Simulation summary

Sn2O(SO4) (space group P-421c); r2SCAN meta-GGA; density: 4.29 g/cm³; decomposition energy (negative if stable): 164 meV per atom; cohesive energy Ec: 4.41 eV atom⁻¹ [experiment: density 4.35 g/cm³ (calculated from X-ray cell)]
Ni11B8 (space group Pbam); r2SCAN meta-GGA; density: 7.67 g/cm³; cohesive energy Ec: 5.51 eV atom⁻¹; N(EF): 0.392 per eV per atom
PbSc2O4 (space group Pnma); r2SCAN meta-GGA; density: 6.70 g/cm³; decomposition energy (negative if stable): 81 meV per atom; cohesive energy Ec: 6.21 eV atom⁻¹
BiAlWO6 (space group Pna21); r2SCAN meta-GGA; density: 8.16 g/cm³; decomposition energy (negative if stable): 15 meV per atom; cohesive energy Ec: 5.77 eV atom⁻¹
TiMo3Te8 (space group P-3m1); r2SCAN+D4; density: 7.16 g/cm³; decomposition energy (negative if stable): 46 meV per atom; N(EF): 0.42 per eV per atom
Ti16NiPt16Ge16 (space group I-43m); r2SCAN meta-GGA; density: 10.03 g/cm³; decomposition energy (negative if stable): 27 meV per atom; cohesive energy Ec: 5.68 eV atom⁻¹
LiScNiGe (space group F-43m); r2SCAN+rVV10; density: 5.65 g/cm³; decomposition energy (negative if stable): 3 meV per atom; cohesive energy Ec: 4.36 eV atom⁻¹
Li18CaMg2Hf6Zr6N24 (space group C2/m); r2SCAN meta-GGA; density: 5.92 g/cm³; decomposition energy (negative if stable): 47 meV per atom; cohesive energy Ec: 5.25 eV atom⁻¹
barium bismuth oxide (space group P-1); DFT (PBEsol); density: 7.17 g/cm³; decomposition energy (negative if stable): 84 meV per atom [experiment: BaBiO3 (orthorhombic): density 7.88 g/cm³]
TaVB3 (space group Cmcm); r2SCAN meta-GGA; density: 9.64 g/cm³; decomposition energy (negative if stable): 19 meV per atom; cohesive energy Ec: 7.05 eV atom⁻¹; N(EF): 0.35 per eV per atom
Bi3SbS6 (space group Pmc21); r2SCAN+D4; density: 6.19 g/cm³; decomposition energy (negative if stable): 4 meV per atom
OsIr2 (space group Immm); r2SCAN meta-GGA; density: 22.51 g/cm³; decomposition energy (negative if stable): 14 meV per atom; cohesive energy Ec: 7.45 eV atom⁻¹; N(EF): 0.69 per eV per atom
CsCuBeTe2 (space group Pbcm); r2SCAN+rVV10; density: 5.59 g/cm³; decomposition energy (negative if stable): 14 meV per atom; cohesive energy Ec: 3.38 eV atom⁻¹
Th2TiC2Se2 (space group I4/mmm); r2SCAN meta-GGA; density: 8.67 g/cm³; decomposition energy (negative if stable): 94 meV per atom; cohesive energy Ec: 6.55 eV atom⁻¹; N(EF): 0.15 per eV per atom
Rh2ZnGe (space group Fm-3m); r2SCAN meta-GGA; density: 10.59 g/cm³; decomposition energy (negative if stable): 49 meV per atom; cohesive energy Ec: 4.56 eV atom⁻¹; N(EF): 0.35 per eV per atom
Ta3WCo12 (space group Im-3m); r2SCAN meta-GGA; density: 12.72 g/cm³; decomposition energy (negative if stable): 52 meV per atom; cohesive energy Ec: 5.56 eV atom⁻¹; N(EF): 0.57 per eV per atom
La3GaN (space group Pm-3m); r2SCAN+rVV10; density: 6.45 g/cm³; decomposition energy (negative if stable): -35 meV per atom; cohesive energy Ec: 5.08 eV atom⁻¹; N(EF): 0.44 per eV per atom
Rb2Sc2HfO6 (space group P63/mcm); r2SCAN meta-GGA; density: 5.07 g/cm³; decomposition energy (negative if stable): 31 meV per atom; cohesive energy Ec: 6.19 eV atom⁻¹
NiRhBi4 (space group P2/m); r2SCAN meta-GGA; density: 11.28 g/cm³; decomposition energy (negative if stable): 26 meV per atom; cohesive energy Ec: 3.29 eV atom⁻¹; N(EF): 0.39 per eV per atom
CsPd14AgBS2 (space group P3); r2SCAN meta-GGA; density: 8.71 g/cm³; decomposition energy (negative if stable): 79 meV per atom; cohesive energy Ec: 4.06 eV atom⁻¹; N(EF): 0.83 per eV per atom
Sc5Bi4Te (space group I4/m); r2SCAN+rVV10; density: 7.46 g/cm³; decomposition energy (negative if stable): 4 meV per atom; cohesive energy Ec: 4.34 eV atom⁻¹; N(EF): 0.29 per eV per atom
Ta2Co2GeSi (space group P21/m); r2SCAN meta-GGA; density: 11.99 g/cm³; decomposition energy (negative if stable): 53 meV per atom; cohesive energy Ec: 6.17 eV atom⁻¹; N(EF): 0.22 per eV per atom
CaAu2AsTe (space group P3m1); r2SCAN meta-GGA; density: 8.29 g/cm³; decomposition energy (negative if stable): 229 meV per atom; cohesive energy Ec: 3.37 eV atom⁻¹; N(EF): 0.45 per eV per atom
TiGe (space group Pnma); DFT (PBEsol); density: 6.41 g/cm³; N(EF): 0.23 per eV per atom [experiment: TiGe (orthorhombic, Pmm2): density 5.86 g/cm³]